According to PET-MAD-S 1.6 (machine-learned potential), Si2C3 (R3m) has an energy of formation of 0.40 eV/atom.
According to SCAN, VN (Fm-3m) (on the lattice of NbN) has a net moment of 0.94 μB/atom.
At the GFN1-xTB (tight binding) level, Ge3C (P-4m2) (remark: without LO-TO splitting) shows a top optical phonon of 442 cm-1.
At the GGA-PBEsol level, Co2PtNiSi4 (Pm) (-1.5% biaxial strain in the (001) plane, other dimensions held) shows a density of states within about 0.2 eV of the Fermi level of 0.253 states/eV per atom, an energy relative to the unstrained cell of 8.935 meV/atom and a mean in-plane stress, positive in tension of -7.853 GPa.
According to GGA-PBEsol, PbTiTa2Se8 (Cm) has a shortest distance from Se to its first shell of neighbours of 2.360 Å and a longest distance from Se to its first shell of neighbours of 2.690 Å.
At the RPBE level, 4H-SiC (P63mc) shows an energy relative to the P3m1 structure of -0.84 meV/atom.
According to GGA-PBE, Sr2CoMnO5 (P4/mmm) (uniaxial strain ∥ [001]: -1.2%) has a density of states within about 0.2 eV of the Fermi level of 0.669 states/eV per atom, a spin polarisation near the Fermi level of -76.18 %, a largest spin moment on one atom of 2.938 μB, an energy relative to the unstrained cell of 1.233 meV/atom and a uniaxial stress, positive in tension of -2.565 GPa.
According to DFT-LDA, WMoS2Te2 (P-6m2) has a lowest optical phonon at the zone centre (negative if imaginary) of 32.47 cm⁻¹.